First-principles data

A surface Au atom (bonded to 9 Au, and to Mo of the adsorbate; 0.1 Å above the adsorbate-free surface's top heavy atom) beside the adsorbed product of the step MoO2Cl2 → MoO2Cl* + Cl* on bare (111)-oriented gold surface (adsorbed at an areal density of 0.86/nm²) was studied in r2SCAN+rVV10 (remark: the real surface's full reconstruction is left out; the product may have lower forms), where its shortest bond length Au-Au equals 2.86 Å, its longest bond length Au-Au equals 2.98 Å and its bond length Au-Mo (to the adsorbate) equals 2.74 Å.